Compound & Case & Theory & Remark & Peak cross-section of the O K-edge absorption (1st of 2 peaks) [Mb] & Peak cross-section of the O K-edge absorption (2nd of 2 peaks) [Mb] \\
\hline
amorphous InGaZnO4 of low density (4.75 g/cm³) & O atom (neighbours Ga at 1.77 Å (which has 4 O), Zn at 1.94 Å (4 O), Zn at 1.96 Å (3 O)), defect-free, quenched sample 7, 1 eV broadening, energy scale calibrated to ZnO's measured peak & LAK with a full core hole on r²SCAN geometries & not checked against measurements; a learned potential made the glass & 0.78 & 0.94 \\